Computed values

Compound & Space group & Case & Theory & Remark & on-site magnetic moment of the Ti point defect, component along the net moment of the supercell [μ_B] \\
\hline
titanium monosilicide & No. 62 & titanium-on-silicon antisite (Ti_Si) & DFT (PBEsol) & it's magnetic in only some functionals & 0.00 \\
zirconium disilicide & No. 63 & titanium on the silicon site (Ti_Si), Wyckoff 4c site of Si, shortest interatomic distance 2.60 Å (to Si) & DFT (PBEsol) & it's magnetic in only some functionals & 0.00 \\